Simulation summary

[DD-r2SCANH with spin-orbit coupling] Tl4TiS4 (space group P21/c, #14): computed energy band gap = 3.0 eV
[DFT-PBEsol] Ta4PtC4 (space group I4/m): total magnetic moment per atom = 0.0 μB per atom
[DFT-r2SCAN] RaGe4O9 (space group P-6c2, #188): total magnetic moment per atom = 0.0 μB per atom
[DFT-r2SCAN] Mg2TiIr2 (space group I4/mmm, #139): E_f = -0.7 eV atom⁻¹
[DFT-r2SCAN] Hf2TaGe2 (space group P4/mbm, #127): total magnetic moment per atom = 0.0 μB per atom
[r2SCANh] ThAgAsO (space group P4/nmm): computed minimum direct energy gap = 0.89 eV, theoretical density = 9.77 g/cm3, energy relative to the most stable decomposition products = -26 meV atom⁻¹
[DFT-r2SCAN] CuGaSi2As4 (space group I-42m), (102) surface: γ_surf = 0.7 J/m²
[r2SCAN+rVV10] ZrI2 (space group P63/mmc): theoretical density = 6.20 g/cm3, E_coh = 3.99 eV atom⁻¹
[the study of a defect (r2SCAN+rVV10, against HSE06's band edges)] Mg9W12(OH)2S24Br16 (space group P3, #143), P substitutional on S: defect formation energy at mid-gap under the most favorable growth conditions = 2.55 eV
[r2SCAN+rVV10] CsPrMgTe3 (space group Cmcm, #63): volume per atom = 39 Å3/atom
[DFT-HSE06] GaTiF6 (space group P-1, #2): computed energy band gap = 3.4 eV
[DFT-r2SCAN] Dy5W(BO3)6 (space group P-1, #2) (remark: 4f moments left out; the magnetic order is undecided): total magnetic moment per atom = 0.1 μB per atom
[DFT-r2SCAN] Cu5TeS2 (space group Cmc21): theoretical density = 5.93 g/cm3, energy relative to the most stable decomposition products = 28 meV atom⁻¹, E_coh = 3.62 eV atom⁻¹, DOS at the Fermi level = 0.42 per eV per atom
[DFT-r2SCAN] Nb10O23 (space group C2/m, #12): maximum magnetic moment on an individual atom = 0.09 μB, saturation magnetization = 0.02 T, abs((N_↑ − N_↓)/(N_↑ + N_↓)) at EF = 4 %
[BEEF-vdW, on RPBE's structures] Ni4Al3Si (space group R3, #146), (10-11) facet, slab: large: ΔE_ads of Cl* (DFT, BEEF-vdW) = -1.57 eV, adsorption energy ΔE_ads of OH calculated with the BEEF-vdW functional = -1.08 eV, chlorine adsorption energy minus OH adsorption energy calculated with the BEEF-vdW functional = -0.49 eV
[DFT-HSE06] MgCdTe2 (space group P-3m1, #164): computed energy band gap = 0.6 eV